Simulation summary

Zn on Si's site next to Zn on Si's site in diamond cubic Si (Fd-3m) (charge 0, spin 1, about D3d symmetry, nucleus: Si with 3 Si at 2.34 to 2.36 Å and 1 Zn at 2.38 Å, with the most spin, mean of 6 alike) was studied in HSE06 hybrid DFT (remark: the ground state is unsure; probably depends on the cell's size; the isotropic part lacks core polarization), where its ²⁹Si principal hyperfine coupling constant (smallest in magnitude) equals -7.86 MHz, its ²⁹Si hyperfine parameter A_2 (principal values ordered by magnitude) equals -8.78 MHz and its largest-magnitude principal value of the ²⁹Si hyperfine tensor equals -32.4 MHz.